Compound & Space group & Functional & ΔE$_f$ [eV atom⁻¹] \\
\hline
Cd1 S1 Se4 Zn4 & Imm2 & r2SCAN+rVV10 & -0.82 \\